Calculated properties

[DFT-r2SCAN] Pd₃Sb₅Sr (P6/mmm), no spin: E_f = -0.36 eV per atom
[DFT-r2SCAN] SrTcO3 (I4/mcm): crystallographic density Dx = 6.27 g cm⁻³, energy relative to competing phases = -60 meV/atom, cohesive energy (E_coh) = 5.74 eV per atom
[rev-vdW-DF2] Hg(NH₂)Cl (mercury amide chloride) (Pmma): theoretical electronic band gap = 2.47 eV
[DFT-r2SCAN] ReW (P4/nmm), (114) slab: specific surface energy = 3.41 J/m^2
[DFT-PBEsol] spinel lithium orthomolybdate: crystallographic density Dx = 3.90 g cm⁻³, energy relative to competing phases = 15 meV/atom; vs experiment: Li2MoO4 (R-3): density = 3.03 g/cm³ (single crystal)
[DFT-HSE06] KN3H (P1): frequency of the lowest Γ-point optical mode = 30 cm^-1, max. Gamma-point phonon frequency (incl. LO/TO splitting) = 3577 cm^-1
[the Bethe-Salpeter equation for an X-ray absorption spectrum (on r2SCAN's bands)] K3(O2)I (P4/mmm): BSE-calculated cross-section σ at the first peak of the oxygen K-edge NEXAFS spectrum = 5.42 Mb
[DFT-r2SCAN] N₂ScZr (P6₃/mmc): crystallographic density Dx = 5.82 g cm⁻³, energy relative to competing phases = 67 meV/atom, cohesive energy (E_coh) = 6.86 eV per atom, DOS(EF) = 0.22 per eV per atom
[DFT-r2SCAN] Ge₂Pt₃ (Cmcm): net magnetic moment μ = 0.00 μB/atom
[DFT (LDA)] Be₂Pt₂Y (I4/mmm), (103) slab: electron work function = 4.36 eV
[G₀W₀@r2SCAN, with spin-orbit coupling where it matters, at 300 K] BiScO₃ (bismuth scandium oxide) (R3c): m*_DOS (holes, G0W0) = 9.63 m_0
[DFT-r2SCAN] CaSiN₂ (calcium silicon nitride) (P2₁2₁2₁), (011) slab: specific surface energy = 1.81 J/m^2
[DFT-HSE06] Be₂C₉Si₈ (P-4m2): theoretical minimum direct energy gap = 1.57 eV
[Boltzmann equation in PET-MAD, on a structure that the potential relaxed and DFT didn't] KNaGa2Sb8 (Pmn21), temperature: 300: average κL at 300 K (MLIP, BTE) = 0.69 W/mK, lattice thermal conductivity along the most conductive direction at 300 K from the Boltzmann transport equation with a machine-learned potential = 1.36 W/mK, lattice thermal conductivity along the least conductive direction at 300 K (BTE, machine-learned potential) = 0.34 W/mK, ratio of maximum to minimum directional lattice thermal conductivity at 300 K from the Boltzmann transport equation with a machine learning interatomic potential = 4.06, isotropic average of κl at 300 K in the absence of isotopic disorder (MLFF-based Boltzmann transport calculation) = 0.69 W/mK, MLIP-predicted mean relative line width of the phonon modes at 300 K from the Peierls-Boltzmann equation = 3.57 %
[DFT-r2SCAN] MoRe4N3 (P63/mmc): E_f = -0.18 eV per atom
[DFT-r2SCAN] F₂Mn₂OSe₂Sr₂ (I4/mmm): net magnetic moment μ = 0.00 μB/atom
[DFT-r2SCAN] Gd₃Ge₄NdO₁₄ (R-3m), temperature: 300: four-phonon scattering fraction for heat-carrying modes at 300 K from the Boltzmann transport equation with r2SCAN = 15.5 %, κ-weighted median phonon MFP (r2SCAN, BTE, 300 K) = 25.2 nm
[DFT-r2SCAN] ZnTi6N4 (Cmcm), (130) surface: electron work function = 3.50 eV
[DFT-PBEsol] N₂RhZr₄ (I4/mmm): E_f = -1.34 eV per atom
[DFT-r2SCAN] TaNbO3F3 (Cc): transport spin polarisation Pt (negative for minority spin) = 0.00 %, smallest principal plasma frequency = 2.07 eV, maximum plasma frequency over all directions = 2.95 eV, ρ × λ = 34.0 10⁻¹⁶ Ω m², best-axis resistivity scaling figure of merit ρ0 × λ = 21.8 10⁻¹⁶ Ω m², highest ρλ among the transport axes = 49.1 10⁻¹⁶ Ω m²
[DFT-r2SCAN] BaCaFeN₂ (C2/m): net magnetic moment μ = 0.00 μB/atom
[DFT-HSE06] CoIrSb₆ (C2/m): theoretical electronic band gap = 0.46 eV
[r2SCAN+U] AlCu₂FeO₄ (P2/c): shear elastic modulus = 65 GPa, Young's modulus of elasticity = 173 GPa
[DFT-HSE06] As₄PdS₂Se₆Tl₂ (Cm): theoretical minimum direct energy gap = 1.82 eV, theoretical band-gap energy (incl. SOC) = 1.61 eV